Computed values

Compound, Symmetry, System, Functional, Result
spinel Sc2ZnSe4, -, "temperature: 300, mass of: Zn, mass: 209.0", "Boltzmann equation in r2SCAN, with Zn's mass set to 209", "relative coherence contribution to the lattice thermal conductivity at room temperature (BTE, r2SCAN, one element's mass changed) 4.54 %; four-phonon scattering fraction for heat-carrying modes at room temperature from the Boltzmann transport equation with r2SCAN and an altered atomic mass for one element 7.4 %; phonon mean free path at 50% cumulative lattice thermal conductivity at room temperature (BTE, r2SCAN, one element's mass changed) 110.7 nm; r2SCAN phonon thermal conductivity in the a direction at room temperature from Boltzmann transport theory with one element's mass artificially altered 4.93 W/(m·K); b-axis lattice thermal conductivity at room temperature (BTE, r2SCAN) with the atomic mass of one element changed 4.93 W/(m·K); lattice thermal conductivity along the c axis at room temperature (BTE, r2SCAN, one element's mass modified) 4.93 W/(m·K)"
lanthanum chromium nitride La3Cr2N6, "I4/mmm, #139", -, DFT (r2SCAN), product of bulk resistivity and electron mean free path 23.0 10⁻¹⁶ Ω m²; resistivity times electron mean free path along the axis where the product is smallest 15.4 10⁻¹⁶ Ω m²; degree of current spin polarization (negative when minority-spin dominated) 0.00 %
intermetallic Co3Ni7, "C2/m, #12", -, DFT (r2SCAN), "width of the photon-energy interval showing hyperbolic behaviour 0.00 eV; CIELAB chroma 1; perceptual lightness L* 85; a* 1; b* (yellowness/blueness) -1; minimum principal-axis plasma energy ħω_p,min 6.51 eV"
rubidium scandium oxide RbScO2, "R-3m, #166", -, hybrid DFT (HSE06), calculated minimum vertical gap between the valence and conduction bands 5.32 eV; calculated Eg (with SOC) 4.90 eV
Ga2GeTe, "I-42d, #122", -, r2SCAN+rVV10, "lattice contribution to the thermal conductivity at room temperature, maximized over direction (Boltzmann equation, r2SCAN functional) 11.06 W/(m·K)"
IrSbTe, P213, -, DFT (r2SCAN), total magnetic moment per atom 0.00 μ_B/atom
lithium mercury vanadium oxide LiHgVO4, "P-42_1m, #113", -, r2SCAN+U, B0 63 GPa
strontium tin oxide SrSn3O4, "P-62c, #190", -, DFT (r2SCAN), total magnetic moment per atom 0.00 μ_B/atom
barium samarium oxide BaSm2O4, "Pnma, #62", -, DFT (r2SCAN), elastic shear modulus 56 GPa; modulus of elasticity in tension 143 GPa
potassium hafnium telluride KHf3Te6, "P-3m1, #164", -, G₀W₀@r2SCAN, reduction in band dispersion at EF by G₀W₀ corrections to r²SCAN -6 %; G0W0 occupied bandwidth (r2SCAN starting point) 6.20 eV; Z(EF) from r2SCAN-based G0W0 0.684
Nd4SbTe3, "I4/mmm, #139", -, DFT (r2SCAN), mean atomic volume 32.4 Å³ per atom
low-pressure magnesium boron nitride, -, -, perturbation theory (r2SCAN), high-frequency dielectric constant used as input to AMSET 3.8
LaP2 (lanthanum diphosphide), "Cc, #9", -, "AMSET without the carriers' screening of phonons (r2SCAN's bands fitted to HSE06's, with spin-orbit coupling)", "relative contribution of polar optical phonons to electron scattering in the pure crystal at 600 K 97 %; best-to-worst-axis S²σ ratio at 600 K from AMSET, at the electron concentration that maximizes the best-axis S²σ 1.5; AMSET power factor at 600 K and optimal electron doping along the most favourable axis 9.3 μW/(cm K²); electrical conductivity σ calculated with AMSET for 10¹⁹ cm⁻³ electron doping at 600 K 46 S/cm; electron mobility at n = 10¹⁹ cm⁻³ and 600 K (AMSET) 28 cm2/V·s"
strontium iridium oxide SrIr2O6, "P-31m, #162", -, hybrid DFT (HSE06), calculated minimum vertical gap between the valence and conduction bands 1.37 eV
NiGeB2O6, "R-3, #148", -, r2SCAN+U, mean atomic volume 8.6 Å³ per atom
scandium indium oxide Sc3InO, "Pm-3m, #221", -, DFT-PBEsol, "phonon-limited resistivity along the most conductive direction at room temperature 26.14 μΩ·cm; maximum-to-minimum directional resistivity ratio 1.00; resistivity due to phonon scattering at 77 K, calculated with Ziman's formula 2.42 μΩ·cm; temperature coefficient of the phonon-limited resistivity at room temperature 0.402 % per K; electron mean free time in the Drude model at room temperature 15.4 fs; ħω_p (PBEsol) 3.49 eV"